DFT results

We ran optB88-vdW//rev-vdW-DF2 on HCOO* dissociation to CO<sub>2</sub>* + H* at the (211) surface of rhodium (remark: not checked against measurements) and found that its reaction energy (each species adsorbed separately) is 0.17 eV.
When decomposition of adsorbed Mo(CH<sub>3</sub>)Cl<sub>3</sub> to adsorbed MoCl<sub>3</sub> and adsorbed CH<sub>3</sub> on the Mo(111) surface is calculated with optB88-vdW//rev-vdW-DF2 (remark: this method puts whole depositions too far uphill), the reaction energy (each species adsorbed separately) is -0.66 eV.